A Hf atom (bonded to 4 Br, and to O of the surface) of intact adsorbed HfBr4 on α-cristobalite SiO2(101) slab terminated by 2.4 Me3SiO and 2.4 OH groups per nm² of surface (coverage 0.61 per nm²) was studied in HSE06 ΔSCF on r²SCAN+rVV10 geometries (remark: its lab check passed, but had no case like this; one of several forms of this termination; its calibration, in a metal, may not carry over; less sure for a transition metal in a compound), where its Hf 4f7/2 XPS peak position on a binding-energy scale zeroed at the adsorbate-free surface's vacuum level and calibrated with one measured line equals 22.48 eV.
the MoOCl4/HCOOH thermal ALD process for Mo on Mo(321) (doses: 10 Pa for 2 s then 100 Pa for 10 s, with 5 s purges) was studied in a mean-field microkinetic model on r²SCAN+rVV10//rev-vdW-DF2 (worse than guessing on published processes) (remark: this model missed its lab check; every site acts as a step edge in the model; saturation is unsure, as dense layers rebuild the surface; no growth of Mo, with solid MoO2 favoured; that may be false, as this functional puts deposition too far uphill), where its net number of Mo atoms deposited per unit area per cycle at 100 °C equals 0.00 atoms/nm², its net number of Mo atoms deposited per unit area per cycle at 200 °C equals 0.00 atoms/nm², its net number of Mo atoms deposited per unit area per cycle at 300 °C equals 0.00 atoms/nm² and its net number of Mo atoms deposited per unit area per cycle at 400 °C equals 0.00 atoms/nm².